Computed values

Task: estimate the HSE06+D3 result for YIrSe2S [Pnma, No. 62].
Answer: heat of formation -1.4 eV atom⁻¹

Q: What does DFT-r2SCAN give for Sc3Ni2AuSnSb2 [P3m1, No. 156]?
A: The heat of formation is -0.9 eV atom⁻¹.

Q: What does r2SCAN+U give for magnesium beryllium oxide (MgBeO2) [P3m1, No. 156]?
A: The heat of formation is -2.8 eV atom⁻¹.

Task: estimate the DFT-r2SCAN result for lithium manganese boride (LiMn2B7) [Pm, No. 6].
Answer: heat of formation 0.0 eV atom⁻¹

Task: estimate the r2SCAN+rVV10 result for lead aluminum telluride (PbAl2Te4) [Cccm, No. 66].
Answer: heat of formation -0.5 eV atom⁻¹

Q: What does DFT-PBEsol give for palladium lead antimonide (Pd3Pb2Sb) [P63/mmc, No. 194]?
A: The heat of formation is -0.3 eV atom⁻¹.

Task: estimate the r2SCAN+rVV10 result for Mg3Te2Se [Imm2].
Answer: heat of formation -1.2 eV atom⁻¹

Task: estimate the DFT-r2SCAN result for cadmium manganese vanadium oxide (CdMnVO5) [Pbam, No. 55].
Answer: heat of formation -2.1 eV atom⁻¹

Q: What does r2SCAN+U give for Cs2KNi3O6 [P6/mmm]?
A: The heat of formation is -1.2 eV atom⁻¹.

Q: What does DFT-r2SCAN give for CaLa2PdAu5In3 [I-4m2]?
A: The heat of formation is -0.7 eV atom⁻¹.

Q: What does r2SCAN0 give for calcium mercury oxide (Ca9Hg11O20) [P-1, No. 2]?
A: The heat of formation is -1.7 eV atom⁻¹.

Q: What does r2SCAN+rVV10 give for K3LiMg2Ge2O8 [Pca21, No. 29]?
A: The heat of formation is -2.3 eV atom⁻¹.

Task: estimate the DFT-r2SCAN result for Li6SnGeSb6Te14 [R3, No. 146].
Answer: heat of formation -0.5 eV atom⁻¹

Task: estimate the DFT-PBEsol result for ScTi3N4 [Pm-3m].
Answer: heat of formation -1.9 eV atom⁻¹

Task: estimate the DFT-r2SCAN result for Al20Si4P15 [Pmma].
Answer: heat of formation -0.5 eV atom⁻¹

Q: What does DFT-r2SCAN give for CoFe2S4 [Imma]?
A: The heat of formation is -0.5 eV atom⁻¹.